DFT results

Formula, System, Method, Remark, Result
Cl diffusion along the Σ5 (210)[001] symmetric tilt grain boundary in fcc Ag, -, RPBE, the same calculation in r2SCAN missed its lab check, energy difference between substitutional Cl and the most stable state of Cl there 0.00 eV; relative stability of the Cl_Ag–V_Ag pair (energy above the most stable Cl state there) 0.08 eV; energy difference between the Cl interstitial or interstitialcy and the most stable state of Cl there 0.28 eV
Cl grain-boundary diffusion in the Σ = 11 (113)[1-10] symmetric tilt GB of FCC Au, -, DFT-PBEsol, the same calculation in r2SCAN missed its lab check, energy difference between substitutional Cl and the most stable state of Cl there 0.10 eV; relative stability of the Cl_Au–V_Au pair (energy above the most stable Cl state there) 0.00 eV; energy difference between the Cl interstitial or interstitialcy and the most stable state of Cl there 1.71 eV
Cl diffusion along the Σ11 (113)[1-10] symmetric tilt grain boundary in fcc Rh, -, DFT-r2SCAN, this method missed its lab check, energy difference between substitutional Cl and the most stable state of Cl there 0.00 eV; relative stability of the Cl_Rh–V_Rh pair (energy above the most stable Cl state there) 0.51 eV; energy difference between the Cl interstitial or interstitialcy and the most stable state of Cl there 1.74 eV
Cl diffusion along the Σ13 (431)[-111] symmetric tilt grain boundary in fcc Cu, -, DFT-r2SCAN, this method missed its lab check, energy difference between substitutional Cl and the most stable state of Cl there 0.01 eV; relative stability of the Cl_Cu–V_Cu pair (energy above the most stable Cl state there) 0.00 eV; energy difference between the Cl interstitial or interstitialcy and the most stable state of Cl there 0.12 eV
Cl diffusion along the coincidence interface of Rh(111) with Si-terminated 3C-SiC(111), "domain-matched at 4:3 surface unit cells, 30° twist, SiC carrying strains of 0.7% and 0.7%", DFT-r2SCAN, this method missed its lab check; an idealized interface, energy difference between substitutional Cl and the most stable state of Cl there 0.07 eV; relative stability of the Cl_Rh–V_Rh pair (energy above the most stable Cl state there) 0.00 eV; energy difference between the Cl interstitial or interstitialcy and the most stable state of Cl there 2.03 eV